{"compound": "trigonal SrBe2As2", "space_group": "P-3m1, trigonal", "method": "DFT (r2SCAN)", "formation energy per atom [eV/atom]": -0.72}
{"compound": "YTc2", "space_group": "Fd-3m", "method": "DFT (r2SCAN)", "elastic shear modulus [GPa]": 10, "Young's modulus E [GPa]": 30}
{"compound": "triclinic KHTe2O6F2", "space_group": "P1, triclinic", "method": "r2SCAN+rVV10", "incompressibility [GPa]": 48}
{"compound": "monoclinic LiPa2TaO8", "space_group": "P2, monoclinic", "method": "DFT (r2SCAN)", "density ρ [g/cm³]": 8.91, "cohesive energy of the solid [eV/atom]": 7.20}
{"compound": "ZrCuSn", "space_group": "P63/mmc", "method": "DFT (r2SCAN)", "density ρ [g/cm³]": 8.13, "formation energy ΔEcp relative to the most competing phases [meV/atom]": 19, "cohesive energy of the solid [eV/atom]": 4.68, "density of states at the Fermi level [per eV per atom]": 0.33}
{"compound": "monoclinic CaMgAl2Sn2N6", "space_group": "Cm, monoclinic", "method": "derived from HSE06, and from the study of doping limits (r2SCAN, against HSE06's band edges)", "energy span from the hole-doping limit to the electron-doping limit [eV]": 0.71}
{"compound": "LuYAl2O6", "space_group": "Pmc21", "method": "DFT (r2SCAN)", "magnetic moment per atom [μB/atom]": 0.00}
{"compound": "trigonal Zr2AsN2", "space_group": "P-3m1, trigonal", "method": "DFT (r2SCAN)", "elastic shear modulus [GPa]": 49, "Young's modulus E [GPa]": 132}
{"compound": "tetragonal ordered Mg0.75Zn0.25Se (110)", "space_group": "I-42m, tetragonal", "method": "r2SCAN+rVV10", "E_surf [J m-2]": 0.61}
{"compound": "monoclinic LiP3H2", "space_group": "Cc, monoclinic", "method": "HSEsol", "calculated direct band gap [eV]": 2.71, "density ρ [g/cm³]": 1.72, "formation energy ΔEcp relative to the most competing phases [meV/atom]": 33}
{"compound": "trigonal Ge17Se2", "space_group": "P-3m1, trigonal", "method": "r2SCAN+rVV10", "mean atomic volume [Å3/atom]": 23.0}
{"compound": "orthorhombic MgBeHfS4", "space_group": "Pnma, orthorhombic", "method": "DFT (r2SCAN)", "elastic shear modulus [GPa]": 46, "Young's modulus E [GPa]": 118}
{"compound": "monoclinic ordered NbMnCo2Sb1.5As0.5", "space_group": "C2, monoclinic", "method": "DFT (r2SCAN)", "density ρ [g/cm³]": 8.10, "cohesive energy of the solid [eV/atom]": 4.37, "density of states at the Fermi level [per eV per atom]": 0.366}
{"compound": "monoclinic Mg6Ti9N16", "space_group": "P2, monoclinic", "method": "hybrid DFT (HSE06)", "mean atomic volume [Å3/atom]": 9.8}
{"compound": "tetragonal Ti4Au2Al3", "space_group": "I4/mmm, tetragonal", "method": "DFT (r2SCAN)", "remark": "the magnetic order is undecided", "magnetic moment per atom [μB/atom]": 0.00}
{"compound": "trigonal Sr10(O2)(PO4)6", "space_group": "P-3, trigonal", "method": "DFT (r2SCAN)", "magnetic moment per atom [μB/atom]": 0.00}
{"compound": "cubic Cu3Mn2Ta2O12 (100)", "space_group": "Pn-3, cubic", "method": "r2SCAN+U", "remark": "may be polar", "E_surf [J m-2]": 1.40}
{"compound": "trigonal Hf2HgSnB3", "space_group": "P-3m1, trigonal", "method": "r2SCAN, for its lowest face", "E_surf [J m-2]": 0.41, "workfunction ϕ [eV]": 4.24}
{"compound": "Mn2Ni3Ga", "space_group": "C2/m", "method": "DFT (r2SCAN)", "calculated bandgap [eV]": 0.00}
{"compound": "monoclinic Cs2GeTeS2", "space_group": "C2/m, monoclinic", "method": "hybrid DFT (HSE06)", "calculated direct band gap [eV]": 1.75, "calculated band gap with SOC [eV]": 1.65}
{"compound": "trigonal BaSnTeO6", "space_group": "P312, trigonal", "method": "DFT (r2SCAN)", "magnetic moment per atom [μB/atom]": 0.00}
{"compound": "trigonal Sc6Mg2B8F", "space_group": "P-3m1, trigonal", "method": "DFT (r2SCAN)", "density ρ [g/cm³]": 3.26, "formation energy ΔEcp relative to the most competing phases [meV/atom]": 39, "cohesive energy of the solid [eV/atom]": 5.53, "density of states at the Fermi level [per eV per atom]": 0.40}
{"compound": "orthorhombic CuInHfS4", "space_group": "Imma, orthorhombic", "method": "r2SCAN+rVV10", "mean atomic volume [Å3/atom]": 20.3}
{"compound": "orthorhombic ordered Mg0.5Zn0.5As2 (111)", "space_group": "P222_1, orthorhombic", "method": "DFT (r2SCAN)", "remark": "perhaps lowered by a distortion", "E_surf [J m-2]": 0.62}
{"compound": "tetragonal LiAl2SbTe2", "space_group": "I-4m2, tetragonal", "method": "r2SCAN+rVV10", "mean atomic volume [Å3/atom]": 29.4}
{"compound": "ZrIn", "space_group": "Cmcm", "method": "DFT (r2SCAN)", "formation energy per atom [eV/atom]": -0.35}
{"compound": "6R-TaS2", "space_group": "R3m", "system": "(0001) surface", "method": "r2SCAN+rVV10", "E_surf [J m-2]": 0.21}
{"compound": "orthorhombic CoPtP (011)", "space_group": "Pnma, orthorhombic", "system": "spin-restricted", "method": "DFT (r2SCAN)", "E_surf [J m-2]": 1.54}
{"compound": "monoclinic TiWN4H2", "space_group": "Pm, monoclinic", "method": "hybrid DFT (HSE06)", "calculated direct band gap [eV]": 2.19}
{"compound": "orthorhombic VCo2Ru", "space_group": "Cmcm, orthorhombic", "method": "DFT (r2SCAN)", "density ρ [g/cm³]": 9.49, "formation energy ΔEcp relative to the most competing phases [meV/atom]": 98, "cohesive energy of the solid [eV/atom]": 5.17, "density of states at the Fermi level [per eV per atom]": 0.74}
{"compound": "SnGe3(SeO3)8", "space_group": "R-3", "method": "r2SCAN+rVV10", "magnetic moment per atom [μB/atom]": 0.00}
{"compound": "rhombohedral Rh5Pt2", "space_group": "R-3m, rhombohedral", "method": "DFT (r2SCAN)", "magnetic moment per atom [μB/atom]": 0.00}